Calculated properties

Crystal  Symmetry  Case  Theory  Remark  Result
KTlGeCl$_{6}$  F-43m  -  DFT-PBEsol  -  bulk modulus 18 GPa
WO2  Fm-3m  +1% biaxial strain in the (001) plane  DFT-r2SCAN  without LO-TO splitting  highest zone-center phonon frequency 586 cm-1
MgHg2Se2Te  Cmc21  -  PBEsol0  -  theoretical band gap 0.93 eV
Sn$_{2}$C$_{9}$Si  P3m1  -  DFT-PBEsol  -  density of states within about 0.4 eV of the Fermi level 0.253 states/eV per atom